| crystal | space group | case | functional | remark | A_iso(⁶⁹Ga) [MHz] | anisotropic part (A∥ − a_iso)/2 of the ⁶⁹Ga hyperfine interaction [MHz] |
|---|---|---|---|---|---|---|
| zinc-blende GaAs | F-43m | As on Ga's site next to Ga on As's site, charge -1, spin 1/2, about C3v symmetry, nucleus: Ga with 4 As at 2.45 to 2.46 Å, 9.32 Å from the atom with the most spin | r²SCAN on HSE06 geometries | this charge is never the stable one; rough, as it's sensitive to the k-mesh; the isotropic part lacks core polarization; in a test radical the isotropic part was over 25% off the all-electron value | 16.1 | 0.18 |
| hexagonal gallium nitride | - | Fe replacing Ga paired with Li replacing Ga, charge -1, spin 3, about Cs symmetry, nucleus: Ga with 4 N at 1.92 to 1.95 Å, 5.23 Å from the atom with the most spin | r²SCAN on HSE06 geometries | a state with opposed spins is lower; not HSE06's ground state; the isotropic part lacks core polarization; in a test radical the isotropic part was over 25% off the all-electron value | -16.4 | 0.42 |
| monoclinic gallium(III) oxide | - | Ti replacing Ga paired with a vacant Ga site, charge +1, spin 1/2, on the Ga site with 4 O at a mean 1.84 Å and the Ga site with 4 O at a mean 1.84 Å, about C2 symmetry, nucleus: Ga with 6 O at 1.92 to 2.10 Å, 1.99 Å from the atom with the most spin, mean of 4 alike | HSE06 hybrid DFT | the ground state is unsure; may be spin-contaminated; the isotropic part lacks core polarization | -81.6 | -0.72 |
| IGZO | No. 10 | vanadium replacing Ga, Ga and Zn ordered in rows, charge 0, spin 1, about Cs symmetry, nucleus: Ga with 5 O at 1.87 to 2.15 Å, 3.09 Å from the atom with the most spin | DD-PBE0 on HSE06 geometries | the isotropic part lacks core polarization | 47.7 | 1.20 |
| wurtzite aluminum nitride | - | Ga replacing Al paired with Hf replacing Al, charge 0, spin 1/2, about C1 symmetry, nucleus: Ga with 4 N at 1.93 to 1.95 Å, part of the defect, 3.14 Å from the atom with the most spin | HSE06 hybrid DFT | rough, as it's sensitive to the k-mesh; the isotropic part lacks core polarization | -11.2 | -0.91 |
| cubic gallium phosphide | - | Hg replacing Ga, charge 0, spin 1/2, about Cs symmetry, nucleus: Ga with 4 P at 2.33 to 2.37 Å, 2.33 Å from the atom with the most spin | PBEsol on HSE06 geometries | probably depends on the cell's size; sensitive to the k-mesh; the isotropic part lacks core polarization | -15.5 | -0.78 |
| bixbyite indium(III) oxide | No. 206 | Ga replacing In paired with interstitial F, charge 0, spin 1/2, on the In site with 6 O at a mean 2.18 Å, about C1 symmetry, nucleus: Ga with 6 O at 1.93 to 2.12 Å, part of the defect, 1.95 Å from the atom with the most spin | r²SCAN on HSE06 geometries | the isotropic part lacks core polarization; in a test radical the isotropic part was over 25% off the all-electron value | -91.1 | -1.12 |
| ordered Hf₀.₅Zr₀.₅O₂ | No. 7 | Ga replacing Hf paired with W replacing Hf, polar orthorhombic phase, Hf and Zr in alternate (001) planes, charge -1, spin 1, about C1 symmetry, nucleus: Ga with 5 O at 1.94 to 2.09 Å, part of the defect, 3.65 Å from the atom with the most spin | HSE06 hybrid DFT | the isotropic part lacks core polarization | 32.6 | 1.01 |